Calculated properties

Pu$_2$VCl$_8$ [C2/m] / r2SCAN+U+rVV10 / net magnetic moment μ: 1.18 μ_B/atom
CaAuGaAl$_2$ [I4mm] / r2SCAN / ρλ figure of merit along the worst transport axis: 15.1 ×10⁻¹⁶ Ω m²
Rb2CaZnAs2 [Ibam] / r2SCAN+rVV10 / As 4p orbital occupancy per atom: 4.8 / normalized first moment of the occupied As 4p projected density of states about the VBM: -1.23 eV
FeRhPt$_6$ [P4/mmm] / r2SCAN / average partial charge on iron by Bader partitioning: 1.03 e / average partial charge on rhodium by Bader partitioning: 0.28 e / average partial charge on platinum by Bader partitioning: -0.22 e
ZnIn$_9$Bi$_2$ [P4/mmm] / r2SCAN / unscreened Drude ħω_p: 6.71 eV / minimum Drude plasma frequency over polarization directions: 4.06 eV / lowest bulk plasmon energy: 11.18 eV / −Re(ε)/Im(ε) at a wavelength of 633 nm: 1.6 / solar absorptance α$_s$ (opaque): 15 % / fraction of daylight transmitted by a 10-nm-thick film: 14 %
Zr$_2$Co$_2$Cu [Immm] / r2SCAN (remark: metallic, and in good metals electrons carry most of the heat) / Pugh's ratio B/G: 3.56 / P-wave velocity V$_P$: 5.05 km s⁻¹ / speed of sound (transverse waves): 2.28 km s⁻¹ / mean sound speed: 2.57 km s⁻¹ / T$_D$: 308 K / glass limit of κ$_{lat}$: 0.86 W m-1 K-1
Mg3Ga6Al [Immm] / r2SCAN / real relative permittivity (n² − k²) at 633 nm: -26 / absorptive part ε$_2$ of the complex permittivity for 633 nm light: 35
Ba$_2$MgAu$_6$Al [R$\bar{3}$m] / r2SCAN / plasma frequency: 3.95 eV / rms Fermi velocity ⟨v_F²⟩^(1/2): 6.18 ×10⁵ m/s / ρ$_{0λ}$ product: 21.2 ×10⁻¹⁶ Ω m² / minimum plasma energy ħω_p: 2.31 eV / maximum Drude plasma frequency: 4.56 eV / ρλ product along the best axis: 16.3 ×10⁻¹⁶ Ω m²
Cr$_2$GeS$_4$ [Fd$\bar{3}$m] / r2SCAN / plasma frequency: 1.88 eV / rms Fermi velocity ⟨v_F²⟩^(1/2): 2.68 ×10⁵ m/s / ρ$_{0λ}$ product: 38.4 ×10⁻¹⁶ Ω m² / spin polarization P of the electric current: 100 %
Sr$_2$AuAs [Amm2] / r2SCAN+rVV10 / plasma frequency: 0.38 eV / rms Fermi velocity ⟨v_F²⟩^(1/2): 1.81 ×10⁵ m/s / ρ$_{0λ}$ product: 686 ×10⁻¹⁶ Ω m² / minimum plasma energy ħω_p: 0.20 eV / maximum Drude plasma frequency: 0.59 eV / ρλ product along the best axis: 319 ×10⁻¹⁶ Ω m²
ScZrFe$_{10}$ [Pmmm] / r2SCAN / ρλ figure of merit along the worst transport axis: 17.0 ×10⁻¹⁶ Ω m² / spin polarization P of the electric current: 38 %
Li$_2$PbGeSe$_4$ [Cm] / r2SCAN / main component V$_{zz}$ of the EFG tensor at Ge: 1.13 ×10²¹ V/m² / η$_Q$(Ge): 0.44 / absolute value of the nuclear quadrupole coupling constant of germanium: 5.37 MHz / highest NQR transition frequency for Ge: 0.880 MHz
Nb5Bi4 [I4/m] / r2SCAN / elastic tensor component C$_{11}$: 109 GPa / elastic tensor component C$_{12}$: 100 GPa / elastic tensor component C$_{13}$: 49.4 GPa / elastic tensor component C$_{33}$: 135 GPa / elastic tensor component C$_{44}$: 64.8 GPa / elastic tensor component C$_{66}$: 66.0 GPa
Ba$_4$PtAu [P4/mmm] / r2SCAN / spectral width of the indefinite-permittivity range: 0.00 eV / average interband dielectric loss factor ε″ over the 800–2500 nm band: 26
NH$_4$Cl (ammonium chloride) [P6$_3$mc] / r2SCAN+rVV10 / m$_e$*: 0.57 m_e
ThMn12-type YFe$_{12}$ / r2SCAN / Y-4d N(E$_F$) per eV per Y atom: 0.40 / Fe-3d N(E$_F$) per eV per Fe atom: 0.53